orthorhombic Hf1 Pd2 Si2 W1 (#31) was studied in optB86b-vdW (remark: doubtful: it includes the strain energy of another functional's geometry), where its mixing enthalpy with respect to Pnma WPdSi and Pnma HfPdSi equals -10.53 meV/atom.